When Hf3CSb(100) (No. 63) (5.2 Å thick layer) is calculated with r²SCAN, the work function is 3.61 eV.
We ran HSEsol on NaTi5Se8 (No. 12) and found that its density of states within about 0.4 eV of the Fermi energy is 0.401 states/eV per atom.
We ran HSE06 on a neutral Zn antisite on the Hf site (Zn(Hf)) in ordered Hf0.5Ti0.5IrCoZn (No. 115) (periodic cell with 32 atoms) (remark: doubtful: the average over energy may be far from the value at the Fermi level itself, and can even change the other way) and found that its density of states within about 0.4 eV of the Fermi energy is 0.175 states/eV per atom.
We ran HISS on Sc2In3(100) (No. 83) (10.6 Å thick layer) (remark: doubtful: it includes the strain energy of another functional's geometry) and found that its surface energy γ is 1.09 J/m^2.
We ran HSE06 on PdNiIn2(110) (No. 225) (9.0 Å thick layer) and found that its density of states within about 0.2 eV of the Fermi energy is 0.351 states/eV per atom.
When a Hf-for-vanadium substitution (Hf(V)) in LaVO4 (No. 14) (1 in every 4 substituted) is calculated with r²SCAN, the total spin magnetic moment of the cell is 1 μ_B and the max. atomic spin moment ms is 0.664 μ_B.
We ran PBEsol on Nb substituting for Al in V3Al (Pm-3n) (1 in 8) and found that its energy of substitution is 0.46 eV.
When Pd7Te (No. 225) is calculated with optB86b-vdW (remark: doubtful: it includes the strain energy of another functional's geometry), the formation energy from the elements is -0.12 eV atom⁻¹.